First-principles data

Formula & Space group & System & Functional & Remark & Result & expt. \\
\hline
Ru2ZnAl3 & P4/mmm & Ag substituting for Zn, 1 in 4 & rMS-RPBEl & doubtful & DOS near E$_F$ (about ±0.4 eV) 0.299 states/eV per atom & - \\
CdZnSiGeAs4 & I-4 & - & r²SCAN & - & bulk modulus K 68 GPa & - \\
NaAlSe$_2$(001) surface & C2/m, No. 12 & d$_{slab}$ = 11.3 Å & HISS & doubtful: it includes the strain energy of another functional's geometry & surface energy 0.48 J m-2 & - \\
Pd$_2$In(010) surface & Pnma, No. 62 & d$_{slab}$ = 6.3 Å & GGA-PBEsol & - & DOS near E$_F$ (about ±0.2 eV) 0.479 states/eV per atom & - \\
TiPd7 & I4/mmm & (100) surface, 3.9 Å film & GGA-PBEsol & - & surface energy 1.98 J m-2 & - \\
Zn$_8$S$_3$Se$_4$Te & Pm, No. 6 & substitutional Cl impurity at the S site ($\mathrm{Cl_{S}}$) (site 1 of 3), 1 of 6 replaced & HSE & - & calculated max. energy gap near E$_F$ 1.764 eV; calculated energy separation between the highest filled and lowest empty states 0.000 eV & - \\
Fe2CoAl & Pmmm & Zn substituting for Al, 1 in 8 & GGA-PBEsol & - & cell parameter a 2.815 Å; b-axis length 3.937 Å; unit cell dimension c 4.004 Å; mean dopant–neighbour distance over the 8 closest atoms 2.437 Å; change in cell volume per atom 0.116 % & - \\
TaNbCo$_4$Ga$_2$ & P4/mmm, No. 123 & - & SCAN & - & volume 12.9 Å3/atom & - \\
Mn3Fe8Si5 & Pm-3m & - & DFT-LDA & - & calculated bandgap energy 0.00 eV & - \\
Ge$_2$As$_2$Te$_5$ & P-3m1, No. 164 & substitutional Bi impurity at the As site ($\mathrm{Bi_{As}}$), 1 of 8 replaced & r²SCAN+rVV10 & - & substitution energy -0.48 eV & - \\
Ti4NiC2 & Cmcm & Mn substituting for Ni, 1 in 6 & HSE & - & substitution energy 2.74 eV & - \\
InGa$_3$PAs$_3$(11-20) surface & R3m, No. 160 & d$_{slab}$ = 8.1 Å & r²SCAN & - & calculated smallest direct gap 1.626 eV & - \\
BaScAuSe$_3$ & P2$_1$/m, No. 11 & - & HSE & - & volume 25.8 Å3/atom & - \\
RbCu$_4$Se$_3$ & P4/mmm, No. 123 & substitutional Cd impurity at the Cu site ($\mathrm{Cd_{Cu}}$), 1 of 16 replaced & vdW-DF3-opt2 & doubtful: it includes the strain energy of another functional's geometry & substitution energy -0.27 eV & - \\
Sc$_5$Fe(110) surface & C2/m, No. 12 & d$_{slab}$ = 12.2 Å & GGA-PBEsol & - & work function φ 2.89 eV & - \\
Hf$_2$Se$_3$Te & P3m1, No. 156 & substitutional As impurity at the Te site ($\mathrm{As_{Te}}$) (site 1 of 2), 1 of 8 replaced & rVV10 & - & DOS near E$_F$ (about ±0.4 eV) 0.194 states/eV per atom & - \\
Rh$_2$Co$_3$Ni(11-20) surface & P3m1, No. 156 & d$_{slab}$ = 7.7 Å & HSE & doubtful & work function φ 4.38 eV & - \\
YNbSi & I4/mmm, No. 139 & - & GGA-PBEsol & - & calculated bandgap energy 0.00 eV & - \\
Ti2NbIn & Cmcm & - & r²SCAN & - & DOS near E$_F$ (about ±0.2 eV) 0.950 states/eV per atom & - \\
Mo2SSe3 & - & As substituting for Se (site 2 of 3) in a sheet, 1 in 18 & r²SCAN & - & cell parameter a 3.282 Å; b-axis length 5.679 Å; thickness between the outermost atoms 3.398 Å; mean dopant–neighbour distance over the 3 closest atoms 2.556 Å; relative change in area per atom -0.177 % & - \\
delafossite silver indium oxide & - & substitutional Sb impurity at the In site ($\mathrm{Sb_{In}}$), 1 of 7 replaced & HSE & - & calculated max. energy gap near E$_F$ 1.280 eV; calculated energy separation between the highest filled and lowest empty states 1.280 eV & undoped AgInO2 (α, delafossite, R-3m): band gap = 1.9 eV \\
V$_2$W$_3$C$_2$N$_3$ & P3m1, No. 156 & substitutional O impurity at the N site ($\mathrm{O_{N}}$) (next to 6 W), 1 of 12 replaced & GGA-PBEsol & - & substitution energy 0.44 eV & - \\
Sc$_2$Pd$_5$Al & Pbam, No. 55 & neutral missing Pd atom ($\mathrm{V_{Pd}}$) (next to 2 Al, 6 Pd and 4 Sc), 32-atom simulation cell & OFR2 & - & DOS near E$_F$ (about ±0.4 eV) 0.476 states/eV per atom & - \\
Pd5Se4 & P21/c & (010) surface, 4.6 Å film & GGA-PBEsol & - & surface energy 0.86 J m-2 & - \\
Pt5NiGe3 & Cm & - & mBEEF & - & DOS near E$_F$ (about ±0.4 eV) 0.278 states/eV per atom & - \\
K2TiO3 & Cmcm & Hf substituting for Ti, 1 in 6 & GGA-PBEsol & doubtful: two programs disagree under PBEsol & substitution energy -0.18 eV & - \\
Ti$_6$NbBi & Amm2, No. 38 & - & HSE & - & θ$_D$ from the mean sound velocity 325.3 K & - \\
Bi2I5Br & P1 & - & PBEsol+D3 & - & average electron effective mass 0.57 m₀ & - \\
TiV3O8 & Pm & Cr substituting for V (site 1 of 3), 1 in 6 & r²SCAN0 & - & calculated energy separation between the highest filled and lowest empty states 3.786 eV; total spin moment per cell 7 μ_B; largest single-site spin moment (m$_{max}$) 2.489 μ_B & - \\
HfNb$_2$C$_2$ & C2/m, No. 12 & substitutional Na impurity at the Hf site ($\mathrm{Na_{Hf}}$), 1 of 7 replaced & r²SCAN+SOC & - & DOS near E$_F$ (about ±0.4 eV) 0.395 states/eV per atom & - \\
Mg$_2$LaInSi(100) surface & I4mm, No. 107 & d$_{slab}$ = 8.8 Å & HSE & doubtful: it includes the strain energy of another functional's geometry & surface energy 1.03 J m-2 & - \\
SbTeCl & P3m1, No. 156 & 2D sheet, number of layers: 2 & LDA+SOC & - & average electron effective mass 0.18 m₀ & - \\